DFT results

1. Li2MgZnAs2 in P-4m2: r²SCAN calculated VBM–CBM gap 1.6 eV